DFT results

With PBEsol, we obtain for a (100)-oriented Au2GaLaSi surface (No. 129) (8.7 Å film) a surface energy of 1.28 J/m2.
Calculations on a (110)-oriented AgCuLaY surface (No. 216) (7.6 Å film) with PET-OMAD-S (machine-learned potential) yield a surface energy of 0.84 J/m2.
Calculations on a (10-10)-oriented CoGe2In3Sc3 surface (No. 189) (12.1 Å film) with r2SCAN yield a surface energy of 1.00 J/m2.
With r2SCAN, we obtain for a (100)-oriented AuCaGa2Pd surface (No. 129) (4.2 Å film) a surface energy of 0.97 J/m2.
With MACE-MPA-0 (machine-learned potential), we obtain for the (10-11) surface of MgNi2In4 (R-3m) (7.4 Å film) a surface energy of 0.67 J/m2.
With HSE12s, we obtain for a (010)-oriented CrHf2N3 surface (No. 71) (8.9 Å film) (remark: doubtful: it includes the strain energy of another functional's geometry) a surface energy of 1.23 J/m2.
Calculations on a (010)-oriented CdHg2Se5Zn2 surface (No. 44) (8.3 Å film) with SCAN+rVV10 (remark: doubtful: it includes the strain energy of another functional's geometry) yield a surface energy of 0.36 J/m2.
With HSE06, we obtain for a (10-10)-oriented CoNi2Ru surface (No. 166) (5.1 Å film) (remark: doubtful: it includes the strain energy of another functional's geometry) a surface energy of 1.79 J/m2.
With HSE06, we obtain for the (10-11) surface of BaAl2Ti2O8 (P-3) (4.1 Å film) a surface energy of 0.80 J/m2.
Calculations on a (100)-oriented NiP2Y surface (No. 119) (3.8 Å film) with PBEsol yield a surface energy of 1.41 J/m2.
Calculations on a (110)-oriented PbSr3Te4 surface (No. 123) (16.4 Å film) with PBEsol yield a surface energy of 0.31 J/m2.
Calculations on the (110) surface of CaLaZn (I4mm) (7.6 Å film) with SG4 (remark: doubtful: it includes the strain energy of another functional's geometry) yield a surface energy of 0.78 J/m2.
With HSE03, we obtain for a (100)-oriented MgSe3Zn2 surface (No. 119) (4.0 Å film) (remark: doubtful: it includes the strain energy of another functional's geometry) a surface energy of 0.32 J/m2.
Calculations on the (10-10) surface of YbCuBi (P63mc) (11.9 Å film) with r2SCAN yield a surface energy of 1.00 J/m2.
Calculations on a (110)-oriented ordered NaBr0.2I0.8 surface (No. 139) (12.7 Å film) with PET-MAD-S 1.6 (machine-learned potential) yield a surface energy of 0.13 J/m2.
Calculations on a (001)-oriented C2Nb2V surface (No. 12) (11.0 Å film) with optB88-vdW (remark: doubtful: it includes the strain energy of another functional's geometry) yield a surface energy of 2.78 J/m2.